Simulation summary

According to DFT (r2SCAN), Zn replacing Ga (Zn_Ga) (site 3 of 4) in Ga2AsSb (Pmn2_1, No. 31) (1/16 substitution) has a substitution energy of 0.53 eV.